Q: What does r²SCAN give for an In atom (bonded to 5 O at 2.04 to 2.27 Å) in a-In–Ga–Zn–O with cation ratio In:Ga:Zn = 1:3:2 (melt-quench model no. 4, without defects) (remark: such values missed their lab check, which had only other elements; a learned potential made the glass)?
A: The quadrupole coupling C_Q of ¹¹⁵In is -154 MHz and the field-gradient asymmetry η is 0.55.

Task: estimate the r2SCAN-D4//ωB97X-D3(BJ) result for the gas-phase dissociative electron attachment e⁻ + Ga(OEt)2 → Ga(OEt) + OEt⁻ (remark: not checked against measurements).
Answer: thermochemical threshold energy at 0 K 0.06 eV

Q: What does ωB97M-V//ωB97X-D3(BJ) give for gaseous InMeCl2 (name: dichloro(methyl)indium)?
A: The change in the cation's energy on relaxing from the neutral's geometry is -0.84 eV and the change in the anion's energy on relaxing from the neutral's geometry is -1.39 eV.

Task: estimate the r2SCAN on HSE06 geometries result for a P atom occupying a Si lattice site (P_Si) in zircon-type hafnium silicate (charge 0, spin 1/2, about C2 symmetry, nucleus: Si with 4 O at 1.62 to 1.63 Å, 5.5 Å from the atom with the most spin, mean of 2 alike) (remark: this charge is never the stable one; the isotropic part lacks core polarization).
Answer: isotropic ²⁹Si hyperfine coupling a -1.69 MHz and axial ²⁹Si hyperfine coupling b (A∥ = a + 2b) -0.21 MHz

Q: What does CCSD(T)//PBE0-D3(BJ) give for the gas-phase reaction SnCl4(C2H4) → SnCl4 + C2H4 (remark: not checked against measurements; a ligand is only loosely held)?
A: The bond dissociation enthalpy at 298 K is 8.4 kJ/mol.

Q: What does r²SCAN give for an O atom (bonded to 2 In and 2 Zn; 3.00 Å from the defect) at an O vacancy holding one H (charge -1; as H on metal; the missing O was bonded to 1 In, 1 Ga and 1 Zn; nearest metals Zn at 1.5 Å, Ga at 2.0 Å, In at 2.8 Å, In at 3.2 Å and Ga at 3.3 Å) in amorphous InGaZnO4 (cooled at 270 K/ps) (remark: not checked against measurements; a learned potential made the glass; it may ionize in a larger cell; metals trap two of the electrons, and in HSE06 such forms are almost never as stable as charge +1; without the cell's charged background, about 0.2 eV higher per unit of positive charge; with the core hole its sign may differ)?
A: The initial-state O 1s binding-energy shift (relative to its element's mean in the defect-free film) is 0.19 eV and the initial-state O 1s binding-energy shift (relative to the same atom without the defect) is 0.14 eV.

Q: What does HSE give for a H interstitial (H_i) in rhombohedral perovskite lanthanum aluminate (most favourable atomic arrangement for each defect charge) (remark: rough, as the host's stress is far from linear; not checked against measurements)?
A: The pressure coefficient of the transition level's height above the valence band (+1/-1) is 7 meV/GPa and the pressure coefficient of the transition level's depth below the conduction band (+1/-1) is -16 meV/GPa.

Q: What does r²SCAN give for an O atom (bonded to 3 In and 1 Zn; 3.51 Å from the defect) at an O vacancy (charge 0; the missing O was bonded to 1 In and 3 Zn; nearest metals Zn at 1.6 Å, Zn at 1.7 Å, In at 2.2 Å, Zn at 2.6 Å and Zn at 3.1 Å) in amorphous In-Zn oxide (In:Zn = 1:5) (remark: not checked against measurements; a learned potential made the glass; with the core hole its sign may differ)?
A: The initial-state O 1s binding-energy shift (relative to its element's mean in the defect-free film) is -0.13 eV and the initial-state O 1s binding-energy shift (relative to the same atom without the defect) is -0.12 eV.

Q: What does TASK on r2SCAN geometries give for In-substituted 3C-SiC (F-43m) at a doping level of 1.8×10²¹ atoms/cm³ (3.7% of C lattice positions) (regularly spaced neutral dopants, constrained to the pristine r2SCAN cell, no SO coupling) (remark: not checked against measurements)?
A: The theoretical mean energy of the second-lowest minority-spin impurity band in the gap (above the valence band edge) is 2.13 eV, the theoretical bottom of the second-lowest minority-spin impurity band in the gap (above the valence band edge) is 1.82 eV, the theoretical top of the second-lowest minority-spin impurity band in the gap (above the valence band edge) is 2.59 eV, the filling of the second-lowest minority-spin impurity band in the gap is 74 %, the share on In of the second-lowest minority-spin impurity band in the gap is 31 % and the share on In's neighbors of the second-lowest minority-spin impurity band in the gap is 25 %.

Task: estimate the RPBE result for Ir (iridium) (Fm-3m) (biaxial tension, ε_xx = ε_yy, σ_zz = 0, z ⊥ (110)) (remark: not checked against measurements; in r2SCAN an instability sets in before the peak).
Answer: ideal biaxial strength (first peak of the true stress) 44.6 GPa and engineering biaxial strain at the peak stress 14 %

Task: estimate the r2SCAN with HSE06 band edges + a polaron self-interaction correction result for a W atom occupying a C lattice site (W_C) in 3C-silicon carbide (F-43m).
Answer: zero phonon line (hole capture at charge +1) 1.23 eV, relaxation energy (hole capture at charge +1) 0.34 eV, mean phonon energy (hole capture at charge +1) 65 meV, lower bound on the Huang Rhys factor (hole capture at charge +1) 5.3, classical barrier to nonradiative capture (hole capture at charge +1) 0.58 eV and emission width at 300 K (hole capture at charge +1) 0.38 eV

Q: What does rev-vdW-DF2//r2SCAN+rVV10 give for the reaction Al (adatom) + Ga (top layer) → Al (top layer) + Ga (adatom) (an adatom's exchange into the top layer) on clean GaN(11-20) (1.14 nm² cell) (remark: not checked against measurements)?
A: The reaction energy is -1.72 eV.

Q: What does GGA-PBEsol give for perovskite SrTiO3 ((111) film at -1% biaxial strain, space group P1, pseudocubic axes a ≤ b ≤ c) (remark: not checked against measurements; functionals disagree on whether it's polar; its symmetry isn't settled; omits the quantum motion that keeps real SrTiO3 non-polar)?
A: The mean polar displacement of Ti along a is 0.029 Å, the mean polar displacement of Ti along b is 0.028 Å and the mean polar displacement of Ti along c is 0.006 Å.

Q: What does ωB97M-V//ωB97X-D3(BJ) give for gaseous Ca(allyl)2 (name: bis(allyl)calcium)?
A: The change in the cation's energy on relaxing from the neutral's geometry is -0.54 eV.

Q: What does r2SCAN+rVV10 give for a Co atom (bonded to 3 C and N, and to Al of the surface) of intact adsorbed Co(CO)3(NO) on bare NiAl(110) (coverage 1.08 per nm²)?
A: The shortest bond length Co-C is 1.76 Å, the longest bond length Co-C is 1.94 Å, the bond length Co-N is 1.87 Å, the bond length Co-Al (to the surface) is 2.56 Å and the height above the adsorbate-free surface's top heavy atom is 2.0 Å.

Q: What does r2SCAN-D4//ωB97X-D3(BJ) give for gaseous TaO (name: tantalum monoxide) (remark: not checked against measurements; includes a large, rough spin-orbit shift)?
A: The vertical electron affinity is 0.83 eV, the adiabatic electron affinity is 0.87 eV and the anion vertical detachment energy is 0.93 eV.

Task: estimate the harmonic transition-state theory on rev-vdW-DF2 result for the reaction Ru(cyclo[C(CH2CH2)CHCHCHCHCH])(CH2CHCHCH2)* → Ru(CH2CHCHCH2)* + cyclo[C(CH2CH2)CHCHCHCHCH]* on Ru(10-15) (remark: this method missed its lab check on barriers; a bond is so stretched that an adsorbate may be little more than its pieces; the barrier may be too low, as DFT didn't follow the whole path).
Answer: log10 of the forward rate constant in s⁻¹ (200 °C) 10.7, log10 of the forward rate constant in s⁻¹ (300 °C) 11.1 and log10 of the forward rate constant in s⁻¹ (400 °C) 11.3

Task: estimate the B2GP-PLYP-D3(BJ)//ωB97X-D3(BJ) result for gaseous Pt(CO)2(NCMe) (name: (acetonitrile)dicarbonylplatinum) (remark: not checked against measurements).
Answer: vertical ionization energy 8.34 eV, adiabatic ionization energy 7.41 eV, adiabatic electron affinity (the anion is in loosely held pieces) 0.91 eV and anion vertical detachment energy (the anion is in loosely held pieces) 1.35 eV

Task: estimate the scalar-relativistic r2SCAN result for an isolated Si⁰–Sn⁰ atom pair (lowest electronic state obtained, classical binary collision, repulsive part of the potential only, silicon on tin at rest, incident energy in the lab frame) (remark: not checked against measurements; the basis may hold a barely bound electron too tightly).
Answer: nuclear stopping cross section (at 3710 eV) 670 eV Å²

Task: estimate the binary-encounter-Bethe (BEB) theory on Hartree-Fock orbitals with an ωB97M-V threshold result for gaseous In(AsH3) (name: (arsine)indium) (remark: not checked against measurements).
Answer: total electron-impact ionization cross section at 8 eV 1.49 Å², total electron-impact ionization cross section at 10 eV 2.58 Å², total electron-impact ionization cross section at 12 eV 3.62 Å², total electron-impact ionization cross section at 15 eV 5.10 Å², total electron-impact ionization cross section at 20 eV 7.33 Å² and total electron-impact ionization cross section at 30 eV 9.60 Å²

Task: estimate the PBE0-D3(BJ)//ωB97X-D3(BJ) result for the gas-phase dissociation CF3COMe → CF3 + CH3CO (parent molecule: 1,1,1-trifluoroacetone) (remark: not checked against measurements).
Answer: bond dissociation energy at 0 K 3.44 eV

Task: estimate the rev-vdW-DF2 result for an ordered monolayer of the carboxylic acid C9H18O2 (R-COOH → RCOO* + ½ H2, R = octyl) on bare Cu(111) (5.21 molecules per nm², 2 per cell).
Answer: number of gauche bonds in the tails 0 per cell, mean number of bonds to the surface 2 per molecule and mean bond length from the molecule's O to the surface's Cu 2.00 Å

Task: estimate the DD-RSH-CAM result for a Ga atom occupying a W lattice site (Ga_W) in 2H-tungsten diselenide (remark: this method missed its lab check on levels).
Answer: zero phonon line (electron capture at charge 0) 0.95 eV, relaxation energy (electron capture at charge 0) 0.07 eV, emission peak if radiative (electron capture at charge 0) 0.88 eV and emission width at 300 K (electron capture at charge 0) 0.14 eV

Task: estimate the rev-vdW-DF2 result for EtCp adsorbed on Rh(211).
Answer: net Bader charge on the adsorbate -0.13 e, work function change on adsorption (one adsorbate per 1.07 nm²) -0.86 eV and highest harmonic wavenumber of the adsorbate 3093 cm-1